First-principles data

| Formula | Space group | measured | Functional | Remark | Magnetic moment [μB/atom] |
|---|---|---|---|---|---|
| chromium fluoride CrF2 | P21/c | - | optB88-vdW | in its own antiferromagnetic order | 0.00 |
| C15 ZrFe2 | Fd-3m | saturation moment per atom 1.03 μB (MgCu2 type) | RPBE | - | 1.07 |
| spinel CoCr2O4 | Fd-3m | saturation moment per atom 0.0257 μB (spinel, 4 K) | vdW-DF2 | - | 0.43 |
| EuVO4 | I41/amd | - | AM05 | - | 1.00 |
| BaNiF4 | Cmc21 | - | BLYP | in its own antiferromagnetic order | 0.00 |
| alpha-Fe2O3 | R-3c | saturation moment per atom 0.002 μB (α (hematite), in a saturating field, along perpendicular to [111], weak ferromagnetic moment of canted antiferromagnet) | PBE0 | in its own antiferromagnetic order | 0.00 |
| ε-FeSi | P213 | FeSi (phase not stated): saturation moment per atom 0.1 μB (5 K, disordered alloy, per Fe atom, magnetisation measurements) | OFR2 | - | 0.00 |
| FeSi-type CrSi | - | - | rev-vdW-DF2 | - | 0.00 |